First-principles data

Compound, Space group, Case, Theory, Remark, Result
SnCd2GeP4(110) surface, I-4, "terminated by P over CdSn, from the bulk band edges", HSE06, -, electron affinity 4.11 eV
Ge5Te4S(010) surface, Imm2, "terminated by GeS over Ge and, on the other side, terminated by Ge over Te", r2SCAN+rVV10, -, mean surface energy 0.23 J/m²; mean tensile surface stress averaged over directions -0.3 N/m
AlGaAg2Te4, I-4, "Ga-site Si, at the defect's most favorable μ limit", r2SCAN+rVV10 with HSE06 band edges, further charges may be stable, formation energy with Fermi level in mid gap 0.75 eV
Li2CdSiS4, Pmn21, Ag on Cd's site, r2SCAN with HSE06 band edges, further charges may be stable, unpaired electrons (charge 0) 1; unpaired electrons (charge -1) 0.00
Mn2BaSi2O7(001) surface, C2/c, "terminated by MnO over O, from the bulk band edges", HSE06, -, electron affinity 1.39 eV
K3Ag3As2, R-3m, As vacancy, r2SCAN+rVV10 with HSE06 band edges, -, emission width at 300 K (hole capture at charge 0) 0.23 eV
indium gallium zinc oxide (InGaZnO4), P2/m, "defect pair of Ga-site Al and Zn-site Li, long-range-ordered alloy", PBE0, -, transition level above valence band (+1/0) 0.62 eV; transition level above valence band (0/-1) 0.86 eV
Y4Ge3(100) surface, I-43d, "terminated by half a layer of Y over Ge and, on the other side, terminated by half a layer of Y over 2 Ge", r2SCAN, -, mean surface energy 1.27 J/m²; mean tensile surface stress averaged over directions 0.6 N/m
hafnium zirconate (HfZrO4), Pc, "defect pair of Hf-site Sr and Hf-site W, long-range-ordered alloy", HSE06, the host may rearrange around Sr_Hf–W_Hf(+3); the host may rearrange around Sr_Hf(+2), binding energy (positive if they attract) (Fermi level at the host's own trapped hole's level) -0.05 eV
Hg2Ge2AsP3(100) surface, C2, terminated by AsP over HgGe, r2SCAN, -, work function 5.37 eV
galena (PbS), Fm-3m, Tl on Pb's site, DD-RSH-CAM, -, transition level above valence band (0/-1) 0.00 eV; transition level below conduction band (0/-1) 0.57 eV
Cd3O2S, Cc, "(101) surface, ending in Cd over CdO2S, from the bulk band edges", HSE06, -, ionization potential 6.54 eV
Y2VO4(PO4), I-4m2, "(110) surface, ending in 2 O over YV, from the bulk band edges", HSE06, -, electron affinity 4.22 eV
cassiterite (tin(IV) oxide), -, defect pair of Sn-site Ga and O-site N, r2SCAN, Ga_Sn–N_O(+4) may not be converged; Ga_Sn–N_O(+3) has rearranged away from the named sites, transition level above valence band (+4/+3) 0.33 eV
Ni4MgY(100) surface, F-43m, terminated by half a layer of Y over 2 Ni, r2SCAN, -, surface energy 1.88 J/m²
SnZn2SiN4, Pmn2_1, "N-site C, site multiplicity 4, Wyckoff letter b, coordinates 0.22, 0.82, 0.89", DD-RSH-CAM, further charges may be stable, transition level above valence band (0/-1) 1.53 eV; transition level below conduction band (0/-1) 1.48 eV
PaRbS3, Pm-3m, "S interstitial, at the defect's most favorable μ limit", r2SCAN+rVV10 with HSE06 band edges, further charges may be stable, formation energy with Fermi level in mid gap 0.15 eV
Ni4VP16(10-1) surface, C2/c, terminated by P over Ni and 3 P, r2SCAN, -, outer atoms move out from slab middle (P) -0.17 Å
RbZn2BO3Cl2, R32, "Zn-site Li, at the defect's most favorable μ limit", r2SCAN with HSE06 band edges, further charges may be stable, formation energy with Fermi level in mid gap 0.53 eV
Ir3Si, I4/mcm, "Ir and Si on each other's sites, charge: 0", r2SCAN, -, energy to exchange two nearby atoms 2.26 eV
Ir3LaSi7(0001) surface, R-3c, "terminated by La over 3 Si, from the bulk band edges", r2SCAN, -, ionization potential 3.09 eV
HgCdS2, Pmn21, "(010) surface, ending in HgS over HgS and, on the other side, ending in CdS over CdS", r2SCAN+rVV10, -, mean surface energy 0.43 J/m²; filled surface states above valence top 0.12 eV; mean tensile surface stress averaged over directions 0.1 N/m
SnLi2TeO6(100) surface, Pnn2, terminated by O over 2 O, r2SCAN, -, filled surface states above valence top 0.65 eV; tensile surface stress averaged over directions -0.7 N/m
baddeleyite-type NbON, P21/c, interstitial Nb, r2SCAN with HSE06 band edges, further charges may be stable, unpaired electrons (charge +5) 0.00; unpaired electrons (charge +4) 1; unpaired electrons (charge +3) 0.00; unpaired electrons (charge +2) 1; unpaired electrons (charge +1) 0.00